[ωB97X-D3(BJ)] intermediate of the gas-phase oxidative addition Ir(hfac)(CO) + CH4 → IrH(hfac)(CH3)(CO), singlet, with both the old and the new bonds; hfac: hexafluoroacetylacetonate: d(C–H) for the bond broken by the reaction = 1.18 Å, C-H Mayer bond order (bond broken by the reaction) = 0.69, distance between the Ir and C atoms that become bonded in the reaction = 2.33 Å, bond order (Mayer) of the Ir–C bond formed on going from reactants to products = 0.37, distance between the Ir and H atoms that become bonded in the reaction = 1.75 Å, bond order (Mayer) of the Ir–H bond formed on going from reactants to products = 0.35
[ωB97X-D3(BJ)] reactant adduct of the vapor-phase abstraction step Ta(CH₃O)₅ + OH → Ta(CH₃O)₄(HCHO) + H₂O, total electron spin 1/2: d(C–H) for the bond broken by the reaction = 1.10 Å, C-H Mayer bond order (bond broken by the reaction) = 0.95, distance between the O and H atoms that become bonded in the reaction = 2.41 Å, bond order (Mayer) of the O–H bond formed on going from reactants to products = 0.02
[ωB97X-D3(BJ)] product complex of the gas-phase abstraction Co(tmeda)Cl2 + OH → Co(CH3N(CH2)CH2CH2N(CH3)CH3)Cl2 + H2O, triplet; tmeda: tetramethylethylenediamine (remark: spin-contaminated): d(C–H) for the bond broken by the reaction = 3.28 Å, C-H Mayer bond order (bond broken by the reaction) = 0.00, distance between the O and H atoms that become bonded in the reaction = 0.97 Å, bond order (Mayer) of the O–H bond formed on going from reactants to products = 0.94
[ωB97X-D3(BJ)] the transition state of the gas-phase abstraction Ta(CH3)3Cl2 + O → Ta(CH2)(CH3)2Cl2 + OH, triplet path: breaking C–H bond length = 1.50 Å, Mayer bond order (MBO) of the C–H bond being broken = 0.37, r(O–H) for the bond being formed = 1.22 Å, Mayer bond order (MBO) of the O–H bond being formed = 0.44
[ωB97X-D3(BJ)] gas-phase abstraction by NH₂ from Ni(tmeda)Cl₂, giving Ni(CH₃N(CH₃)CH₂CHN(CH₃)CH₃)Cl₂ and NH₃, tmeda: tetramethylethylenediamine: C–H bond distance (reacting bond, first reactant) = 1.11 Å, first-reactant Mayer bond order for the C–H bond that undergoes reaction = 0.93, net charge on the Ni atom in reactant 1 by Hirshfeld partitioning = 0.28 e, partial charge on the reacting carbon atom of the first reactant (Hirshfeld) = -0.02 e
[ωB97X-D3(BJ)] the transition state of the gas-phase oxidative addition IrCl(CO)2 + CH4 → IrH(CH3)Cl(CO)2, singlet path: breaking C–H bond length = 1.65 Å, Mayer bond order (MBO) of the C–H bond being broken = 0.29, r(Ir–C) for the bond being formed = 2.14 Å, Mayer bond order (MBO) of the Ir–C bond being formed = 0.67, r(Ir–H) for the bond being formed = 1.58 Å, Mayer bond order (MBO) of the Ir–H bond being formed = 0.73